* ordered WS1.25Se0.75 [No. 6], Pm order with 46% unlike pairs: PET-OMAD-S+D3(BJ) (machine-learned potential) energy relative to the Pm ordering with 25% unlike pairs 0.747 meV/atom